r2SCAN meta-GGA predicts that La₂Cu₄AlSi₃ [No. 115] has a shortest Cu–Si distance of 2.43 Å, a shortest Cu–Al distance of 2.47 Å and a shortest La–Si distance of 3.15 Å.